* BaPbSn2O6 (Pmm2), at 16 GPa: GGA-PBE calculated lowest direct band-gap energy E_dir 2.552 eV
* CTi₂O₆ (C2): MACE-MPA-0+D3(BJ) (machine-learned potential) K_0 35 GPa
* MoW₆Ta (P2/m), -1% biaxial strain in the (001) plane: GGA-PBE V/N 16 Å3/atom
* AlInRu₂Sc₄ (Pmmm): PW91 V/N 19 Å3/atom
* AlYO₃ (R3̄c), +2.25% biaxial strain in the (0001) plane: SevenNet-0+D3(BJ) (machine-learned potential) minimum optical phonon frequency ω_min at the Γ point (imaginary modes negative) 36.49 1/cm
* fcc Ni: GGA-PBEsol magnetic moment 0.7 μB per atom [measured: saturation moment per atom 0.62 μB (fcc)]
* MgPb2S3 (Pmn21): LAK calculated electronic band gap 1.5 eV
* SnSiO₄ (C2), at 4.5 GPa: PBEsol+D3(BJ) m_e* 0.63 mₑ